Formula & System & Method & Remark & Result \\
\hline
(0001) face of beta-Si$_{3}$N$_{4}$ carrying 6.0 NH$_{2}$ sites and 6.0 NH sites per nm² & band of the Si-N stretch of NH2 bonded to Si (mixed with the motion of the slab's own bonds; one mode per cell) at the reacting site after the step N-HfCl3* + N2H4 → N-HfCl2(NHNH2)* + HCl (earlier: HfCl4 binds at N-H and loses Cl as HCl), lateral cell size 1.5 nm² & r2SCAN+rVV10 & such values missed their lab check in r2SCAN+rVV10; the product may have lower forms & harmonic vibrational frequency 895 cm⁻¹; ν̃_harm with H replaced by ²H 842 cm⁻¹ \\
amorphous SiO2 with 4.1 OH per nm² & band of the bend of OH bonded to Si (mixed with the motion of the slab's own bonds; the 3rd highest in wavenumber of 3 such; one mode per cell) at the reacting site before the step O-H* + Si(nPr)(OMe)3 → O-Si(OMe)3* + C3H8, 1.5 nm² cell & GGA-PBEsol & such values missed their lab check in r2SCAN+rVV10; one small patch, and a learned potential made the glass; less sure, as it couples to atoms that were held & harmonic vibrational frequency 814 cm⁻¹ \\
dimerized Si(100) slab (2×1 reconstruction, one terminal H per dimer atom) & band of the symmetric B-Cl stretch of Cl bonded to B (mixed with the Si-B stretch of B bonded to two Cl and Si; the higher in wavenumber of 2 such; one mode per cell) at the reacting site after the step Si-H* + BCl3 → Si-BCl2* + HCl, lateral cell size 1.2 nm² & r2SCAN+rVV10 & the product may have lower forms & harmonic vibrational frequency 863 cm⁻¹ \\
adsorbate-free monoclinic HfO$_{2}$($\bar{1}$11) & band of the antisymmetric C-H stretch of CH3 bonded to Si (3 modes per cell) at the reacting site after the step SiMe2(NMe2)2 → SiMe2(NMe2)* + NMe2*, lateral cell size 1.3 nm² & rev-vdW-DF2 & such values missed their lab check in r2SCAN+rVV10; the product may have lower forms & intensity-weighted band center in the harmonic approximation 3015 cm⁻¹ \\